Simulation summary

| Crystal | Symmetry | System | Functional | Result |
|---|---|---|---|---|
| Li2CuVS3Se | Cm | - | r2SCAN+SOC | E_mix (ref. Cu3VS3Se and Li3VS3Se, both R3m) -3.738 meV atom⁻¹ |
| Sc2GeSe | R-3m | - | HSE | average volume per atom 21 A^3/atom |
| ZrNbSi | Ima2 | on the lattice of ZrWSi | r²SCAN | average nearest-neighbor distance ⟨d_NN⟩ 2.628 Å; mean Nb-site bond distance (CN = 4) 2.656 Å |
| SrZrPt2 | P4/mmm | - | r2SCAN+SOC | calculated E_gap 0.0 eV |